Calculations on rhombohedral Au1 Ca2 Cl1 O2 (R$\bar{3}$m) (-2% (0001) biaxial strain) with MACE-MPA-0+D3(BJ) (machine-learned potential) yield an atomic volume of 18.4 Å³/atom.

With GGA-PBEsol, we obtain for tetragonal Cu1 Ge2 Mn1 Sr1 (I$\bar{4}$m2) an atomic volume of 18.5 Å³/atom.

With DFT-LDA, we obtain for orthorhombic Cd1 Mg3 P3 Rb1 (Pmm2) an atomic volume of 22.9 Å³/atom.

Calculations on orthorhombic Al1 Cu2 Ga4 In1 La2 (Pmm2) (+0.75% (100) biaxial strain) with r2SCAN meta-GGA yield an atomic volume of 20.1 Å³/atom.

Calculations on orthorhombic Au2 Ge1 O4 Sr1 (I222) (-3% strain applied along the [010] axis) with PET-MAD-S 1.6 (machine-learned potential) yield an atomic volume of 16.5 Å³/atom.

With GGA-PBEsol, we obtain for monoclinic Cd3 Se3 Te2 Zn2 (Cm) an atomic volume of 27.8 Å³/atom.

Calculations on orthorhombic Al2 As1 B2 N3 (Imm2) with rev-vdW-DF2 yield an atomic volume of 12.2 Å³/atom.

Calculations on triclinic As1 Au2 Cu1 O4 (P1) with r2SCAN meta-GGA yield an atomic volume of 14.7 Å³/atom.